Calculated properties

Sb(Te) in RbYTe2 [R-3m] was studied in r2SCAN+rVV10, against HSE06's band edges, where its deepest defect energy level (above the VBM or below the CBM, whichever is closer) equals 0.72 eV and its energy of the defect's acceptor level (E_VBM = 0) equals 0.72 eV.
Within HSE06, Sr3W2O9 [C2/c] is found to have a net magnetic moment μ of 0.00 μ_B/atom.
Ag2Al2SeS3 [C2] (temperature: 300, carriers: holes, doping: 19) was studied in r2SCAN, where its ratio of the maximum p-type power factor along the best axis to the worst-axis power factor at the same carrier concentration (AMSET, 300 K) equals 2.6, its ZT_max (p-type, T = 300 K, κph assumed) equals 0.39, its valence-band deformation potential equals 1.3 eV, its high-frequency dielectric constant used as input to AMSET equals 5.5 and its relative permittivity εr (static, AMSET input) equals 7.9.
Within r2SCAN, the (110) In2SeS2 surface [I4_1md] is found to have a surface energy of 0.36 J m⁻².